r2SCAN run on (001) Ti2Mo6Al surface in C2/m, 9.6-Å-thick slab finished: surface energy γ = 2.78 J/m²
PBEsol run on In2Ga3PSb4 in R3m, (11-20) surface, 6.5 Å film finished: surface energy γ = 0.46 J/m²